Calculated properties

Q: What does r²SCAN give for rhombohedral KNbS2 in R3m, No. 160?
A: The bulk modulus B_0 is 78 GPa.

Q: What does r²SCAN+rVV10 give for orthorhombic GeOsS in Pmn21, No. 31?
A: The bulk modulus B_0 is 176 GPa.

Q: What does r²SCAN give for triclinic BeZn8As6 in P-1, No. 2?
A: The bulk modulus B_0 is 64 GPa.

Q: What does r²SCAN give for orthorhombic FeNi2B3 in Cmcm, No. 63?
A: The bulk modulus B_0 is 264 GPa.

Task: estimate the r²SCAN+rVV10 result for triclinic CuIn3Se5 in P1, No. 1.
Answer: bulk modulus B_0 38 GPa

Task: estimate the r²SCAN result for Y3Ga5Si in P-62m.
Answer: bulk modulus B_0 86 GPa

Measurements on MoSi2 (tetragonal, I4/mmm) find a bulk modulus of 191.8 GPa (sample density 5.991 g/cm3, about 96% dense).
Task: estimate the r²SCAN result for β-MoSi2 in P6222, No. 180.
Answer: bulk modulus B_0 222 GPa

Q: What does r²SCAN+rVV10 give for orthorhombic K2InGaSn4 in P212121, No. 19?
A: The bulk modulus B_0 is 38 GPa.

Q: What does r²SCAN+rVV10 give for CuGaSi2As4 in I-4?
A: The bulk modulus B_0 is 84 GPa.

Q: What does r²SCAN give for MgPd2PtAl2 in Pmc21?
A: The bulk modulus B_0 is 153 GPa.

Task: estimate the r²SCAN result for rhombohedral Pb2ZrGeO6 in R3m, No. 160.
Answer: bulk modulus B_0 154 GPa

Task: estimate the r²SCAN result for hexagonal V3AlC2 in P63/mmc, No. 194.
Answer: bulk modulus B_0 211 GPa